Computed values

We ran r2SCAN+rVV10 on a full-Heusler Ba2AuSb(331) slab and found that its surface energy σ is 0.62 J/m^2. When a cubic BaSrAlTaO6(210) slab (space group #216) is calculated with DFT (r2SCAN), the surface energy σ is 1.45 J/m^2.